a free-standing (100) film of 8 cation layers cut from tetragonal (P42/nmc) ZrO2, indexed on a 3.6 × 3.6 × 5.2 Å cell, with 2 H2O taken up on each face per 37 Å² cell by r2SCAN on r2SCAN+rVV10 geometries (remark: not checked against measurements) -> formation energy relative to monoclinic P21/c bulk and gas-phase H2O at 0 K 132.5 meV per cation, parent-crystal ΔE vs. bulk monoclinic (P21/c) 79.8 meV per cation
freestanding HfO2 membrane with (100) faces and 6 cation layers, derived from the polar oIII polymorph (Pca2_1), polar axis along c, 3 H2O adsorbed on each surface per 25 Å² cell by PBEsol on r2SCAN+rVV10 geometries (remark: not checked against measurements) -> formation energy relative to monoclinic P21/c bulk and gas-phase H2O at 0 K -94.9 meV per cation, parent-crystal ΔE vs. bulk monoclinic (P21/c) 60.0 meV per cation
free-standing (111) slab of monoclinic (P21/c) Hf0.5Zr0.5O2 with 5 cation layers, alternating Hf/Zr layers, coverage of 6 H2O per 49 Å² surface cell on each side by PBEsol on r2SCAN+rVV10 geometries (remark: not checked against measurements) -> formation energy relative to monoclinic P21/c bulk and gas-phase H2O at 0 K -226.8 meV per cation